First-principles data

Compound  Space group  Theory  Remark  Total magnetic moment per atom [μ_B/atom]
Bi3 Nb1 O8  Pc, monoclinic  r2SCAN+rVV10  -  0.00
Bi1 In1 Ni2 O6  R3, rhombohedral  r2SCAN+U  -  0.00
PrHoTe2  R3m  r2SCAN+rVV10  4f moments left out  0.00
Al2 Cu2 Se3 Te1  C2, monoclinic  HSE06  -  0.00
Bi2 O6 Sr1  P-31m, trigonal  HSE06+D3  -  0.00
Cu1 In5 Se8  P-42m, tetragonal  r2SCAN  -  0.00
In1 Sm2 Te1  Cmcm, orthorhombic  r2SCAN  4f moments left out  0.00
Be2 Hg1 Se4 Zn1  I-42m, tetragonal  r2SCAN+rVV10  -  0.00
NiAs-type CrSb  P63/mmc  r2SCAN  -  0.00
AlB2-type vanadium diboride  P6/mmm, hexagonal  r2SCAN  -  0.00
Pd4 Ti3  R-3, rhombohedral  r2SCAN  -  0.00
Zr2Nb2C3  R-3m  r2SCAN+rVV10  -  0.00
Ga3 Mg1 Pr1  Cmcm, orthorhombic  r2SCAN  4f moments left out  0.00
Be1 Ge1 N2  I-42d, tetragonal  r2SCAN+U  -  0.00
Ag2CdSiTe3Se  Cm  HSE06  -  0.00
Cd2SnSiP4  I-4  HSE06  -  0.00
Zr3HgO  Cmcm  r2SCAN+rVV10  -  0.00
Nd1 Ni1 Pt2 Si1  P4mm, tetragonal  r2SCAN  4f moments left out  0.00
In6 Pd1 Sn2  C2, monoclinic  r2SCAN+rVV10  -  0.00
Y3SiN2  P63/mmc  r2SCAN  -  0.00
Hf(CN2)2  Pbcn  r2SCAN+rVV10  -  0.00
tetragonal lanthanum vanadate  -  HSE06  -  0.00
Na1 Pb4 S5  I4/m, tetragonal  r2SCAN+rVV10  -  0.00
Mn1 Ta1  Pm-3m, cubic  r2SCAN  -  0.00